Computed values

Crystal & Symmetry & System & Theory & Remark & Result \\
\hline
Sc-Pd-Cu compound ScPd$_2$Cu & I4/mmm & (100) facet, 8.0 Å film & PBEsol & doubtful & electronic density of states near the Fermi level (within about 0.2 eV) 0.492 states/eV per atom \\
NiAu4Ag & P4/mmm & - & mBEEF & - & electronic density of states near the Fermi level (within about 0.2 eV) 0.480 states/eV per atom \\
La-Pd-Zn compound La$_2$Pd$_6$Zn & P$\bar{3}$m1 & - & rev-vdW-DF2 & - & electronic density of states near the Fermi level (within about 0.2 eV) 0.259 states/eV per atom \\
Mo-Co-Al compound Mo$_3$Co$_3$Al$_2$ & R32 & - & r2SCAN & - & electronic density of states near the Fermi level (within about 0.2 eV) 0.846 states/eV per atom \\
PdZn3 & Pm-3m & - & PBEsol & - & electronic density of states near the Fermi level (within about 0.2 eV) 0.285 states/eV per atom; avg. Fermi velocity v$_F$ 11.75 10⁵ m/s \\
Hf$_4$GeSi & P4/mcc & (101) facet, 6.1 Å film & HSE06 & - & electronic density of states near the Fermi level (within about 0.2 eV) 0.507 states/eV per atom \\
BaIr2BAs & I4mm & - & PBEsol & - & electronic density of states near the Fermi level (within about 0.2 eV) 0.276 states/eV per atom; Hill-averaged shear modulus G$_H$ 62.56 GPa; polycrystalline Young's modulus (Hill) 155.9 GPa; elastic stiffness constant C$_{11}$ 243.2 GPa; elastic stiffness constant C$_{12}$ 99.99 GPa; elastic stiffness constant C$_{13}$ 51.78 GPa \\
MoTaS$_2$Se$_2$ & P2/m & atomically thin sheet, 1 layer & EV93 & - & electronic density of states near the Fermi level (within about 0.2 eV) 0.499 states/eV per atom \\
SrZn$_{2}$GeSi & I4mm & - & r²SCAN+SOC & - & electronic density of states near the Fermi level (within about 0.2 eV) 0.167 states/eV per atom \\
W-Pt-Ni compound WPtNi$_2$ & I$\bar{4}$m2 & (100) facet, 5.5 Å film & r2SCAN & - & electronic density of states near the Fermi level (within about 0.2 eV) 0.967 states/eV per atom \\
Nb-Rh compound NbRh & P4/mmm & (101) facet, 4.6 Å film & r²SCAN+D3(BJ) & doubtful: the cells may differ in a second way, such as a distortion that only some of them made, so their differences needn't come from the stated change & electronic density of states near the Fermi level (within about 0.2 eV) 1.167 states/eV per atom \\
Fe-Co-Ni compound Fe$_2$CoNi$_3$ & P$\bar{3}$m1 & (10$\bar{1}$0) facet, 8.5 Å film & PBEsol & - & electronic density of states near the Fermi level (within about 0.2 eV) 1.108 states/eV per atom; spin polarization near the Fermi level -68.56 %; max. atomic spin moment m$_s$ 2.858 μ_B \\
indium telluride (In$_2$Te) & C2/m & (100) facet, 12.9 Å film & PBEsol & - & electronic density of states near the Fermi level (within about 0.2 eV) 0.345 states/eV per atom \\
platinum gallium germanide (Pt$_6$Ga$_8$Ge) & R$\bar{3}$ & (0001) facet, 10.5 Å film & PBEsol & doubtful & electronic density of states near the Fermi level (within about 0.2 eV) 0.326 states/eV per atom \\
Sc-Ag-Zn compound ScAgZn$_2$ & F$\bar{4}$3m & (110) facet, 11.3 Å film & r²SCAN+SOC & doubtful & electronic density of states near the Fermi level (within about 0.2 eV) 0.504 states/eV per atom \\
Fe5Pt2PdNi2 & Pmmm & (110) surface, 8.5 Å film & PBEsol & - & electronic density of states near the Fermi level (within about 0.2 eV) 0.912 states/eV per atom; max. atomic spin moment m$_s$ 3.105 μ_B \\
Ti4InSnC2 & P-6m2 & (11-20) surface, 6.2 Å film & r²SCAN+SOC & - & electronic density of states near the Fermi level (within about 0.2 eV) 0.748 states/eV per atom \\
calcium platinum aluminum silicide (CaPt$_2$AlSi) & P4/nmm & - & optB86b-vdW & - & electronic density of states near the Fermi level (within about 0.2 eV) 0.587 states/eV per atom \\
Ti5Fe4Ga & P4/mmm & (101) surface, 8.6 Å film & r2SCAN & - & electronic density of states near the Fermi level (within about 0.2 eV) 0.691 states/eV per atom \\
Hf-Zr-Sn compound HfZrSn & Pnma & (001) facet, 13.6 Å film & GAM & - & electronic density of states near the Fermi level (within about 0.2 eV) 0.959 states/eV per atom \\
Mg-La compound Mg$_8$La & I4/mmm & (110) facet, 13.6 Å film & r²SCAN+SOC & - & electronic density of states near the Fermi level (within about 0.2 eV) 0.596 states/eV per atom \\
hafnium copper silicide (HfCuSi$_2$) & - & slab cut parallel to the (100) plane, about 7 Å thick, with Ag for the outermost Cu & HSE06 & - & electronic density of states near the Fermi level (within about 0.2 eV) 0.378 states/eV per atom \\
iridium cobalt germanide (Ir$_2$CoGe$_4$) & C2/m & - & LDA & - & electronic density of states near the Fermi level (within about 0.2 eV) 0.455 states/eV per atom \\
Nb-Mo compound NbMo & Pm$\bar{3}$m & (110) facet, 6.8 Å film & LDA & - & electronic density of states near the Fermi level (within about 0.2 eV) 1.185 states/eV per atom \\